The Hf–Si complex (Hf_Al–Si_Al) in θ-Al₂O₃ (C2/m) (charge -1, spin 1/2, on the Al site with 4 O at a mean 1.77 Å and the Al site with 6 O at a mean 1.93 Å, about Cs symmetry, nucleus: Hf with 6 O at 2.03 to 2.35 Å, part of the defect and with the most spin) was studied in HSE06 hybrid DFT (remark: hardly checked against measurements for such a metal; the orbital term is left out, and may be large; the isotropic part lacks core polarization), where its principal ¹⁷⁷Hf hyperfine value (smallest in size) equals 42.3 MHz, its principal ¹⁷⁷Hf hyperfine value (middle in size) equals 44.3 MHz and its principal ¹⁷⁷Hf hyperfine value (largest in size) equals 78.4 MHz.